## Ni-Sn-Bi compound Ni3Sn2Bi2 (space group C2/m)
r2SCAN results
mean atomic volume: 19.3 A^3/atom